Computed values

crystal, system, method, remark, result
hydroxyl-covered (-111) face of monoclinic-phase HfO2 with 2.3 singly coordinated and 2.3 bridging OH species per nm², "reaction O-H* + HfCl4 → O-HfCl3* + HCl at a full inhibitor layer of butanethiol (bound by BuSH + OH* → C4H9S* + H2O; 3.8 per nm²), less one molecule per cell,, 1.31 nm² supercell, gas pressure 10 Pa", transition-state theory on ωB97M-V//r2SCAN+rVV10, "not checked against measurements; from a constrained structure, not a true saddle; with estimated vibrations", Arrhenius activation energy of the reaction from the adsorbed state (250 °C) 0.81 eV; log10 of the rate constant of the reaction from the adsorbed state in s⁻¹ (250 °C) 5.3; log10 of the reverse rate constant in s⁻¹ (250 °C) 12.4; log10 of the reaction probability per collision (250 °C) 0.0
bare TiN(100), "reaction [C2H5S2]* + Ru(tmm)(CO)3 → [C2H5S2]Ru(tmm)(CO)2* + CO (Ru(tmm)(CO)3 = tricarbonyl(trimethylenemethane)ruthenium) at a full inhibitor layer of 1,2-ethanedithiol (bound by ethanedithiol → C2H5S2* + ½ H2; 3.4 per nm²), less one molecule per cell,, 1.78 nm² cell, gas at 10 Pa", transition-state theory on rev-vdW-DF2//r2SCAN+rVV10, not checked against measurements; a higher saddle may lie on the way; an unconfirmed saddle; other bonds change too; the reference layer relaxed to a lower form; with estimated vibrations, "log10 of the net rate per site in s⁻¹, ignoring competing reactions (150 °C) -14.0; log10 of the net rate per site in s⁻¹, ignoring competing reactions (250 °C) -11.8; log10 of the net rate per site in s⁻¹, ignoring competing reactions (350 °C) -10.3"
"dried amorphous SiO2, with strained, exposed Si and 1.4 free OH per nm²", "reaction Hf(MeCp)2Me(OMe) → Hf(MeCp)2(OMe)* + Me* (opening one of the surface's Si-O bonds; Hf(MeCp)2Me(OMe) = methoxo(methyl)bis(methylcyclopentadienyl)hafnium), 1.45 nm² cell", ωB97M-V//r2SCAN+rVV10, r2SCAN+rVV10 missed its lab check on barriers; a higher saddle may lie on the way; one patch of a glass that a learned potential made; the slab has a lower form, activation barrier (from the adsorbed state) 0.93 eV; transition-state energy (relative to the separated reactants) -1.47 eV
bare copper(111), "reaction C4H3S* + H2O → thiophene + OH* at a full inhibitor layer of thiophene (bound by thiophene → C4H3S* + ½ H2; 4.7 per nm²), surface cell area 1.48 nm²", r2SCAN+rVV10, the reference surface relaxed to a lower form; the surface rearranged as it relaxed, Bader charge of the reacting C atom at the transition state -0.48 e; Bader charge of the reacting S atom at the transition state 0.17 e; Bader charge of the reacting O atom at the transition state -1.19 e; Bader charge of the reacting H atom at the transition state 0.49 e